First-principles data

We ran DFT-r2SCAN on SrGeIrO6 (space group P-31c) (at 600 K) and found that its frequency at which the normalised accumulated lattice thermal conductivity for 100 nm crystallites reaches 50% is 71 cm⁻¹ and its frequency at which the normalised accumulated lattice thermal conductivity for 100 nm crystallites reaches 90% is 169 cm⁻¹.
We ran DFT-r2SCAN on LiCaSb (space group Pnma) (T = 300 K) and found that its frequency at which the normalised accumulated lattice thermal conductivity for 100 nm crystallites reaches 50% is 64 cm⁻¹ and its frequency at which the normalised accumulated lattice thermal conductivity for 100 nm crystallites reaches 90% is 111 cm⁻¹.
We ran DFT-r2SCAN on SrMg2Ga2N4 (space group Cm) (T = 600 K) and found that its frequency at which the normalised accumulated lattice thermal conductivity for 100 nm crystallites reaches 50% is 98 cm⁻¹ and its frequency at which the normalised accumulated lattice thermal conductivity for 100 nm crystallites reaches 90% is 315 cm⁻¹.
We ran DFT-r2SCAN on scandia (space group R-3c) (T = 600 K) and found that its frequency at which the normalised accumulated lattice thermal conductivity for 100 nm crystallites reaches 50% is 128 cm⁻¹ and its frequency at which the normalised accumulated lattice thermal conductivity for 100 nm crystallites reaches 90% is 327 cm⁻¹.
We ran DFT-r2SCAN on antiferroelectric orthorhombic lead hafnate (T = 300 K) and found that its frequency at which the normalised accumulated lattice thermal conductivity for 100 nm crystallites reaches 50% is 117 cm⁻¹ and its frequency at which the normalised accumulated lattice thermal conductivity for 100 nm crystallites reaches 90% is 330 cm⁻¹.
When Ba2SiO2S2 (space group P21/m) (at 600 K) is calculated with DFT-r2SCAN, the frequency at which the normalised accumulated lattice thermal conductivity for 100 nm crystallites reaches 50% is 46 cm⁻¹ and the frequency at which the normalised accumulated lattice thermal conductivity for 100 nm crystallites reaches 90% is 186 cm⁻¹.
We ran r2SCAN+rVV10 on hexagonal ZnIn2S4 (space group P-3m1) (at 300 K) and found that its frequency at which the normalised accumulated lattice thermal conductivity for 100 nm crystallites reaches 50% is 59 cm⁻¹ and its frequency at which the normalised accumulated lattice thermal conductivity for 100 nm crystallites reaches 90% is 93 cm⁻¹.
When Sr3AlAs3 (space group Cmce) (T = 600 K) is calculated with r2SCAN+rVV10, the frequency at which the normalised accumulated lattice thermal conductivity for 100 nm crystallites reaches 50% is 39 cm⁻¹ and the frequency at which the normalised accumulated lattice thermal conductivity for 100 nm crystallites reaches 90% is 108 cm⁻¹.